When a neutral Si monovacancy (next to 1 C) in Si3CGe2 (space group C222_1) (relative to the pure elements, supercell of 24 atoms) is calculated with r²SCAN, the E_form is 2.48 eV.